| crystal | case | functional | remark | result |
|---|---|---|---|---|
| amorphous Ga-Zn mixed oxide with a molar Ga-to-Zn ratio of 1:5 | Zn atom (bonded to 4 O; 2.42 Å from the defect) at interstitial H (charge -1; as a hydroxyl; nearest metals Zn at 2.4 Å, Zn at 2.4 Å, Zn at 2.4 Å, Ga at 2.9 Å and Zn at 2.9 Å) | HSE06 on r2SCAN geometries | such values missed their lab check; a learned potential made the glass; metals trap two of the electrons, and in HSE06 such forms are almost never as stable as charge +1; the sign means little, as η is near 1 | quadrupole coupling C_Q of ⁶⁷Zn -17.6 MHz |
| two-dimensional MoS₂ monolayer | one impact of a neutral 50 eV Ar atom, incident along the normal, aimed at a point 0.1 Å from the highest atom, which is S, on a line that passes 0.10 Å from S at the top and 1.73 Å from Mo 1.6 Å below the top, slab at 0 K, at the moment of the greatest force on the projectile | r2SCAN+rVV10 on r2SCAN geometries | not checked against measurements; one trajectory, not a mean | potential energy (relative to the slab at rest and the projectile far away) 23.33 eV |